Computed values

PtPdSb2 (P-3m1, no. 164) | r2SCAN+rVV10 | cell volume per atom 21 Å³/atom
Sc2Ga3AlN6 (Cmmm) | PET-OMAD-S (machine-learned potential) | cell volume per atom 10 Å³/atom
ordered Cs0.5Na0.5MgBi (P4mm, no. 99) | PET-OMat-S (machine-learned potential) | cell volume per atom 38 Å³/atom
In3BP4 (P-4m2, no. 115) | DFT-PBEsol | cell volume per atom 21 Å³/atom
ordered CdSi0.5Ge0.5P2 (I-4, no. 82) | DFT (LDA) | cell volume per atom 21 Å³/atom
AlVTa (Imma, no. 74) | DFT (LDA) | cell volume per atom 15 Å³/atom
TiGe3 (I4/mmm, no. 139) | DFT (LDA) | cell volume per atom 16 Å³/atom
TaIn2KSe4 (I-42m, no. 121) | r2SCAN+D3(BJ) | cell volume per atom 30 Å³/atom